Calculated properties

r²SCAN+rVV10 predicts that Cs2O3Pb2 (I2_13) has a total magnetic moment per atom of 0.00 μB/atom. r²SCAN+U predicts that CoO5PV (C2/c) has a total magnetic moment per atom of 0.62 μB/atom. r²SCAN+U predicts that delafossite cuprous aluminate (R-3m) has a density of 5.14 g cm⁻³. Measurements on it find a density of 5.06 g/cm³ (delafossite). r²SCAN gives Co3MnN (Pm-3m) a largest atomic magnetic moment of 3.88 μB, a magnetization of 1.87 T, a modulus of the electron spin polarization P(EF) of 15 % and an energy gain of the FM state over the most stable alternative spin configuration of 214 meV per magnetic atom. r²SCAN predicts that Gd3Pt2AuBi3 (P3m1) has a total magnetic moment per atom of 0.78 μB/atom. r²SCAN gives CuB4AsS3 (Pm) a formation energy from the elements of -0.20 eV/atom. r²SCAN gives AuLaZn (P6_3/mmc) a density of 9.54 g cm⁻³, a cohesive energy of the solid of 3.67 eV/atom and a DOS at the Fermi level of 0.634 per eV per atom. r²SCAN predicts that ErRhSn (P-62m) has a formation energy from the elements of -0.97 eV/atom.